With PBE, we obtain for monoclinic ZrTi3O8 (zirconium titanium oxide) (P2/m, No. 10) (ε_biax = -1.5% in the (100) plane) a longest O–X distance (X = first-shell neighbor) of 2.133 Å and a (100) out-of-plane strain of 1.855 %.
Calculations on orthorhombic YBa2Cu3O7 (yttrium barium copper oxide) (Pmmm, No. 47) with r2SCAN yield a longest O–X distance (X = first-shell neighbor) of 1.956 Å.
Calculations on WMoO6 (Pmma) (-2% biaxial strain in the (100) plane) with PBE yield a longest O–X distance (X = first-shell neighbor) of 1.915 Å and a (100) out-of-plane strain of 0.255 %.
Calculations on InGaO3 (Cm) (+1% uniaxial strain along [010]) with PBE yield a longest O–X distance (X = first-shell neighbor) of 2.238 Å and an average lateral strain of -0.277 %.
Calculations on triclinic Al2SnO5 (aluminum tin oxide) (P-1, No. 2) (ε_biax = +0.8% in the (001) plane) with PBE yield a longest O–X distance (X = first-shell neighbor) of 2.029 Å and a (001) out-of-plane strain of -0.668 %.
With PBE, we obtain for orthorhombic Li4ZrS3O (Cmc21, No. 36) (uniaxially strained by -0.8% along [100]) a longest O–X distance (X = first-shell neighbor) of 2.116 Å and an average lateral strain of 0.203 %.
Calculations on orthorhombic Pb2TiSnO6 (lead titanium tin oxide) (Pmm2, No. 25) with PBE yield a longest O–X distance (X = first-shell neighbor) of 2.247 Å.
With PBE, we obtain for monoclinic Mg5ZnO6 (magnesium zinc oxide) (C2/m, No. 12) (ε_biax = +0.75% in the (010) plane) a longest O–X distance (X = first-shell neighbor) of 2.176 Å and a (010) out-of-plane strain of -0.348 %.
With r2SCAN, we obtain for orthorhombic Sr3Ir2O7 (strontium iridium oxide) (Ccce, No. 68) (uniaxially strained by -1% along [100]) a longest O–X distance (X = first-shell neighbor) of 2.039 Å and an average lateral strain of 0.375 %.
With PBEsol, we obtain for monoclinic GeSi2O6 (C2, No. 5) (ε_biax = +3% in the (001) plane) a longest O–X distance (X = first-shell neighbor) of 1.743 Å and a (001) out-of-plane strain of -1.005 %.
Calculations on orthorhombic Zr3TiO8 (zirconium titanium oxide) (Amm2, No. 38) (uniaxially strained by -1.5% along [100]) with PBE yield a longest O–X distance (X = first-shell neighbor) of 2.100 Å and an average lateral strain of 0.610 %.
Calculations on monoclinic Zn2As2O7 (C2/m, No. 12) (ε_biax = +2% in the (010) plane) with r2SCAN yield a longest O–X distance (X = first-shell neighbor) of 1.725 Å and a (010) out-of-plane strain of -2.244 %.
With PBEsol, we obtain for MgPbO2 (Amm2) (-1% biaxial strain in the (010) plane) a longest O–X distance (X = first-shell neighbor) of 2.184 Å and a (010) out-of-plane strain of 0.219 %.
Calculations on SnGeO4 (Cmmm) (+1% biaxial strain in the (001) plane) with PBE yield a longest O–X distance (X = first-shell neighbor) of 2.133 Å and a (001) out-of-plane strain of -0.648 %.
Calculations on Ti2SnO6 (C2) (+2% biaxial strain in the (001) plane) with r2SCAN yield a longest O–X distance (X = first-shell neighbor) of 1.943 Å and a (001) out-of-plane strain of -0.084 %.
With rVV10, we obtain for monoclinic CrMo3O12 (chromium molybdenum oxide) (Pm, No. 6) (uniaxially strained by -1% along [010]) a longest O–X distance (X = first-shell neighbor) of 1.937 Å and an average lateral strain of 0.544 %.